Relaxed structures from a DFT study of the reaction F* + SiMe3* → SiMe3F (ligand's removal by a reducing agent's fragment; following SiMe3F → SiMe3* + F*; the grafted Si is bonded to one Pt of the surface) on bare Pt(111)

They can include metastable forms and reference structures, such as a clean host or a free molecule. Learned potentials proposed many of the starting structures, and made any amorphous part.

A slab (C3FH9Pt64Si), relaxed in r2SCAN+rVV10 with the first 32 atoms held:
78
Lattice="11.1024 0 0 -5.5512 9.615 0 0 0 25" pbc="T T F"
Pt 0 1.603 6
Pt 2.776 1.603 6
Pt 5.551 1.603 6
Pt 8.327 1.603 6
Pt -1.388 4.006 6
Pt 1.388 4.006 6
Pt 4.163 4.006 6
Pt 6.939 4.006 6
Pt -2.776 6.41 6
Pt 0 6.41 6
Pt 2.776 6.41 6
Pt 5.551 6.41 6
Pt -4.163 8.814 6
Pt -1.388 8.814 6
Pt 1.388 8.814 6
Pt 4.163 8.814 6
Pt 1.388 0.801 8.266
Pt 4.163 0.801 8.266
Pt 6.939 0.801 8.266
Pt 9.715 0.801 8.266
Pt 0 3.205 8.266
Pt 2.776 3.205 8.266
Pt 5.551 3.205 8.266
Pt 8.327 3.205 8.266
Pt -1.388 5.609 8.266
Pt 1.388 5.609 8.266
Pt 4.163 5.609 8.266
Pt 6.939 5.609 8.266
Pt -2.776 8.012 8.266
Pt 0 8.012 8.266
Pt 2.776 8.012 8.266
Pt 5.551 8.012 8.266
Pt 5.554 0.002 10.503
Pt 8.326 0.003 10.505
Pt -1.387 2.402 10.505
Pt 1.39 2.402 10.502
Pt 4.169 2.41 10.535
Pt 6.943 2.419 10.538
Pt -0.007 4.81 10.494
Pt 2.791 4.804 10.52
Pt 8.306 4.8 10.526
Pt -1.392 7.204 10.507
Pt 1.386 7.212 10.498
Pt 4.172 7.205 10.504
Pt 6.941 7.204 10.501
Pt -5.548 9.609 10.505
Pt -2.77 9.608 10.5
Pt 5.555 4.78 10.578
Pt 0.005 1.592 12.784
Pt 2.772 1.572 12.769
Pt 5.573 1.574 12.784
Pt 8.337 1.588 12.794
Pt -1.374 4.006 12.778
Pt 1.37 4.002 12.76
Pt -2.763 6.406 12.794
Pt 0.005 6.413 12.789
Pt 2.768 6.429 12.768
Pt 5.57 6.419 12.781
Pt -4.157 8.804 12.789
Pt -1.382 8.803 12.79
Pt 1.396 8.809 12.793
Pt 4.172 8.813 12.788
Pt 4.176 4.006 12.856
Pt 6.986 3.995 12.987
F 3.925 3.993 14.81
Si 7.194 3.982 15.349
H -1.549 4.83 15.519
H -1.588 3.054 15.567
H 6.902 1.534 15.677
H 5.328 2.376 15.702
H 5.357 5.622 15.693
H 6.948 6.431 15.693
C -2.109 3.963 15.881
C 6.375 2.434 16.005
C 6.399 5.54 16.008
H -2.083 3.994 16.978
H 6.41 2.464 17.101
H 6.419 5.502 17.104

A slab (C3FH9Pt64Si), relaxed in r2SCAN+rVV10 with the first 32 atoms held:
78
Lattice="11.1024 0 0 -5.5512 9.615 0 0 0 25" pbc="T T F"
Pt 0 1.602 6
Pt 2.776 1.602 6
Pt 5.551 1.602 6
Pt 8.327 1.602 6
Pt -1.388 4.006 6
Pt 1.388 4.006 6
Pt 4.163 4.006 6
Pt 6.939 4.006 6
Pt -2.776 6.41 6
Pt 0 6.41 6
Pt 2.776 6.41 6
Pt 5.551 6.41 6
Pt -4.163 8.814 6
Pt -1.388 8.814 6
Pt 1.388 8.814 6
Pt 4.163 8.814 6
Pt 1.388 0.801 8.266
Pt 4.163 0.801 8.266
Pt 6.939 0.801 8.266
Pt 9.715 0.801 8.266
Pt 0 3.205 8.266
Pt 2.776 3.205 8.266
Pt 5.551 3.205 8.266
Pt 8.327 3.205 8.266
Pt -1.388 5.609 8.266
Pt 1.388 5.609 8.266
Pt 4.163 5.609 8.266
Pt 6.939 5.609 8.266
Pt -2.776 8.012 8.266
Pt 0 8.012 8.266
Pt 2.776 8.012 8.266
Pt 5.551 8.012 8.266
Pt 0.002 0 10.501
Pt 5.555 0.007 10.506
Pt 8.321 0.005 10.493
Pt -1.387 2.405 10.504
Pt 1.394 2.405 10.504
Pt 4.17 2.406 10.501
Pt 6.935 2.426 10.525
Pt -0.003 4.807 10.505
Pt 2.786 4.804 10.504
Pt 8.315 4.797 10.537
Pt -1.389 7.208 10.502
Pt 1.387 7.213 10.497
Pt 4.174 7.2 10.52
Pt 6.936 7.204 10.535
Pt -2.767 9.613 10.5
Pt 5.576 4.819 10.578
Pt 0.011 1.606 12.782
Pt 2.785 1.603 12.788
Pt 5.56 1.593 12.791
Pt 8.334 1.594 12.776
Pt -1.371 4.008 12.792
Pt 1.392 4.001 12.787
Pt 4.164 3.986 12.78
Pt -2.741 6.407 12.783
Pt 0.008 6.407 12.792
Pt 2.755 6.408 12.769
Pt -4.14 8.833 12.768
Pt -1.377 8.815 12.789
Pt 1.388 8.809 12.787
Pt 4.158 8.833 12.759
Pt 5.557 6.399 12.856
Pt 6.971 3.971 12.986
F 5.451 6.625 14.81
Si 7.088 3.787 15.346
H 7.503 1.317 15.54
H 9.036 2.216 15.546
H 4.83 2.799 15.674
H 4.762 4.582 15.712
H -2.039 5.267 15.663
H -3.559 6.202 15.712
C 7.994 2.233 15.88
C 5.342 3.706 16.008
C 8.024 5.267 16.003
H 8.002 2.212 16.977
H 5.388 3.683 17.103
H 8.028 5.212 17.098

A slab (C3FH9Pt64Si), relaxed in r2SCAN+rVV10 with the first 32 atoms held:
78
Lattice="11.1024 0 0 -5.5512 9.615 0 0 0 25" pbc="T T F"
Pt 0 1.603 6
Pt 2.776 1.603 6
Pt 5.551 1.603 6
Pt 8.327 1.603 6
Pt -1.388 4.006 6
Pt 1.388 4.006 6
Pt 4.163 4.006 6
Pt 6.939 4.006 6
Pt -2.776 6.41 6
Pt 0 6.41 6
Pt 2.776 6.41 6
Pt 5.551 6.41 6
Pt -4.163 8.814 6
Pt -1.388 8.814 6
Pt 1.388 8.814 6
Pt 4.163 8.814 6
Pt 1.388 0.801 8.266
Pt 4.163 0.801 8.266
Pt 6.939 0.801 8.266
Pt 9.715 0.801 8.266
Pt 0 3.205 8.266
Pt 2.776 3.205 8.266
Pt 5.551 3.205 8.266
Pt 8.327 3.205 8.266
Pt -1.388 5.609 8.266
Pt 1.388 5.609 8.266
Pt 4.163 5.609 8.266
Pt 6.939 5.609 8.266
Pt -2.776 8.012 8.266
Pt 0 8.012 8.266
Pt 2.776 8.012 8.266
Pt 5.551 8.012 8.266
Pt 5.555 0.002 10.503
Pt 8.326 0.003 10.505
Pt -1.387 2.403 10.505
Pt 1.389 2.401 10.502
Pt 4.168 2.409 10.534
Pt 6.943 2.42 10.538
Pt -0.007 4.81 10.494
Pt 2.791 4.804 10.521
Pt 8.306 4.8 10.526
Pt -1.392 7.204 10.507
Pt 1.387 7.211 10.498
Pt 4.172 7.204 10.504
Pt 6.941 7.204 10.501
Pt -5.548 9.609 10.505
Pt -2.77 9.608 10.5
Pt 5.553 4.78 10.579
Pt 0.004 1.591 12.784
Pt 2.772 1.573 12.768
Pt 5.573 1.574 12.783
Pt 8.336 1.588 12.794
Pt -1.376 4.004 12.778
Pt 1.37 4.001 12.76
Pt -2.761 6.407 12.793
Pt 0.006 6.411 12.789
Pt 2.768 6.428 12.77
Pt 5.57 6.42 12.782
Pt -4.157 8.805 12.789
Pt -1.381 8.803 12.79
Pt 1.396 8.808 12.793
Pt 4.171 8.813 12.788
Pt 4.178 4.007 12.855
Pt 6.987 3.998 12.987
F 3.923 3.972 14.808
Si 7.198 4.002 15.348
H -1.551 3.145 15.543
H -1.579 4.921 15.56
H 6.957 1.55 15.687
H 5.364 2.358 15.687
H 5.327 5.601 15.699
H 6.899 6.448 15.682
C -2.107 4.022 15.887
C 6.406 2.44 16.003
C 6.373 5.546 16.006
H -2.088 4.011 16.984
H 6.424 2.477 17.099
H 6.403 5.514 17.102
